Fe on Hf's site in Sr2Hf3O8 (space group C2/m) (site 4h at 0 0.26 0.5, in the growth that favours it most) was studied in r2SCAN with HSE06 band edges, where its formation energy with Fermi level in mid gap equals 0.00 eV.

Within r2SCAN with HSE06 band edges, Eu on Sr's site in alpha-NaFeO2-type SrHfN2 (space group R-3m) (in the growth that favours it most) is found to have a formation energy with Fermi level in mid gap of -0.01 eV.

Mn_Ga in sodium gallate (NaGaO2) (space group Pna21, no. 33) (growth conditions most conducive to defect formation) was studied in r2SCAN with HSE06 band edges, where its formation energy with Fermi level in mid gap equals 1.15 eV.

S on O's site in C10H6N2O4 (space group P-1) (site 2i at 0.29 0.43 0.92, in equilibrium with the phases into which the crystal would decompose) was studied in r2SCAN+rVV10 with HSE06 band edges, where its formation energy with Fermi level in mid gap equals -0.09 eV.